H6InRb3 [Fm-3m, No. 225]; PET-OMat-S (machine-learned potential); lowest Γ-point phonon frequency excluding acoustic modes (imaginary reported as negative) -224.2 cm-1
Al2B2GaP5 [Cm, No. 8], uniaxially strained by +1.5% along [010]; DFT (PBEsol); lowest Γ-point phonon frequency excluding acoustic modes (imaginary reported as negative) 99.43 cm-1
BiCdK3MgO6 [C2, No. 5]; r2SCAN meta-GGA; lowest Γ-point phonon frequency excluding acoustic modes (imaginary reported as negative) 96.01 cm-1
BaCdIn3 [I-4m2], +1% uniaxial strain along [100]; PET-MAD-S 1.6 (machine-learned potential); lowest Γ-point phonon frequency excluding acoustic modes (imaginary reported as negative) 28.83 cm-1
AlIrNiTi [F-43m, No. 216], at p = 8 GPa; SevenNet-l3i5 (machine-learned potential); lowest Γ-point phonon frequency excluding acoustic modes (imaginary reported as negative) 90.83 cm-1
CoFeSb [P4/nmm, No. 129]; PET-OMat-S (machine-learned potential); lowest Γ-point phonon frequency excluding acoustic modes (imaginary reported as negative) 90.03 cm-1
N2SeSr4 [Cmcm, No. 63]; DFT (PBEsol); lowest Γ-point phonon frequency excluding acoustic modes (imaginary reported as negative) 39.26 cm-1
CaLa2O6Ti [R3, No. 146], at the lattice parameters of CaLa2HfO6; DFT (PBEsol); lowest Γ-point phonon frequency excluding acoustic modes (imaginary reported as negative) 104.1 cm-1; one-third of the trace of the high-frequency dielectric tensor 4.905; static refractive index n(0) averaged over directions 2.215; optical anisotropy Δn (ne − no) -0.068
IrMo2Si3 [P4/mmm, No. 123], +2% equibiaxial strain in (110); r2SCAN meta-GGA; lowest Γ-point phonon frequency excluding acoustic modes (imaginary reported as negative) 41.03 cm-1
Zn3GaAlO6 [R3m]; MACE-MPA-0 (machine-learned potential); lowest Γ-point phonon frequency excluding acoustic modes (imaginary reported as negative) 63.66 cm-1
AlAu2 [Cmmm, No. 65]; HSE06 hybrid DFT; lowest Γ-point phonon frequency excluding acoustic modes (imaginary reported as negative) -46.54 cm-1
Ti3RuPd4 [P4/mmm]; MACE-MPA-0 (machine-learned potential); lowest Γ-point phonon frequency excluding acoustic modes (imaginary reported as negative) 62.53 cm-1
SiC [P3m1], +3% uniaxial strain along [11-20], other dimensions held; DFT (PBEsol); lowest Γ-point phonon frequency excluding acoustic modes (imaginary reported as negative) 161.2 cm-1
CdGeO4Zn [Imma, No. 74]; DFT (PBEsol); lowest Γ-point phonon frequency excluding acoustic modes (imaginary reported as negative) 59.48 cm-1
Ac2SeSBr2 [P-4m2], +1.5% biaxial strain in the (001) plane, other dimensions held; DFT (PBEsol); lowest Γ-point phonon frequency excluding acoustic modes (imaginary reported as negative) 51.76 cm-1; one-third of the trace of the high-frequency dielectric tensor 5.127; static refractive index n(0) averaged over directions 2.264; optical anisotropy Δn (ne − no) -0.121
FK3Te [Pm-3m, No. 221]; DFT (PBEsol); lowest Γ-point phonon frequency excluding acoustic modes (imaginary reported as negative) 78.70 cm-1; mean κ_lat (T = 300 K) 0.911 W m⁻¹ K⁻¹; mean phonon thermal conductivity κph at 300 K, excluding phonon-isotope scattering 0.914 W m⁻¹ K⁻¹
2H-CuO2Sc [P63/mmc, No. 194], at p = 2.5 GPa; DFT (PBEsol); lowest Γ-point phonon frequency excluding acoustic modes (imaginary reported as negative) 48.19 cm-1; mean κ_lat (T = 300 K) 15.28 W m⁻¹ K⁻¹; in-plane (⊥ c) lattice thermal conductivity at 300 K 14.01 W m⁻¹ K⁻¹; c-axis lattice thermal conductivity at 300 K 17.82 W m⁻¹ K⁻¹; mean phonon thermal conductivity κph at 300 K, excluding phonon-isotope scattering 15.47 W m⁻¹ K⁻¹
KLiSe2Zn [I-4m2, No. 119]; PET-OMat-S (machine-learned potential); lowest Γ-point phonon frequency excluding acoustic modes (imaginary reported as negative) 61.95 cm-1
GaMoSb [I4mm, No. 107]; PET-OMAD-S (machine-learned potential); lowest Γ-point phonon frequency excluding acoustic modes (imaginary reported as negative) 165.4 cm-1
gamma-indium monoselenide; HSE06+D3; lowest Γ-point phonon frequency excluding acoustic modes (imaginary reported as negative) 39.61 cm-1
In4S3Se [Cm, No. 8]; MACE-MPA-0+D3(BJ) (machine-learned potential); lowest Γ-point phonon frequency excluding acoustic modes (imaginary reported as negative) 51.21 cm-1
As5In6P [P-4m2, No. 115]; PET-MAD-S 1.6 (machine-learned potential); lowest Γ-point phonon frequency excluding acoustic modes (imaginary reported as negative) 38.42 cm-1; mean κ_lat (T = 300 K) 19.80 W m⁻¹ K⁻¹; in-plane (⊥ c) lattice thermal conductivity at 300 K 20.49 W m⁻¹ K⁻¹; c-axis lattice thermal conductivity at 300 K 18.43 W m⁻¹ K⁻¹; mean phonon thermal conductivity κph at 300 K, excluding phonon-isotope scattering 19.83 W m⁻¹ K⁻¹
2H-niobium disulfide [P63/mmc, No. 194], ε_biax = +2.4% in the (0001) plane, all other strains zero; r2SCAN+D3(BJ); lowest Γ-point phonon frequency excluding acoustic modes (imaginary reported as negative) 31.27 cm-1
2H-gold, uniaxially strained by -1% along [11-20]; r2SCAN meta-GGA; lowest Γ-point phonon frequency excluding acoustic modes (imaginary reported as negative) 32.07 cm-1
BiPY2 [P4/nmm, No. 129]; r2SCAN meta-GGA; lowest Γ-point phonon frequency excluding acoustic modes (imaginary reported as negative) -34.44 cm-1
CGeSn2 [P3m1, No. 156]; PET-MAD-S 1.6 (machine-learned potential); lowest Γ-point phonon frequency excluding acoustic modes (imaginary reported as negative) 26.85 cm-1
SrSbBiO6 [P312], +3% uniaxial strain along [11-20]; DFT (PBEsol); lowest Γ-point phonon frequency excluding acoustic modes (imaginary reported as negative) 105.2 cm-1; one-third of the trace of the high-frequency dielectric tensor 4.104; static refractive index n(0) averaged over directions 2.026
Ag3CuIn2 [Pm]; PET-OMat-S (machine-learned potential); lowest Γ-point phonon frequency excluding acoustic modes (imaginary reported as negative) 45.02 cm-1
Ag2O7P2 [C2/m, No. 12]; r2SCAN meta-GGA (remark: doubtful: two programs disagree under PBEsol); lowest Γ-point phonon frequency excluding acoustic modes (imaginary reported as negative) 59.07 cm-1
Sb2TiZr [R-3m, No. 166]; PET-OMat-S (machine-learned potential); lowest Γ-point phonon frequency excluding acoustic modes (imaginary reported as negative) 115.1 cm-1
Ba2CoO3 [Immm, No. 71]; DFT (PBEsol); lowest Γ-point phonon frequency excluding acoustic modes (imaginary reported as negative) 84.86 cm-1
AgAuS2 [C2/m], +1% uniaxial strain along [100]; HSE06+D3(BJ); lowest Γ-point phonon frequency excluding acoustic modes (imaginary reported as negative) 37.67 cm-1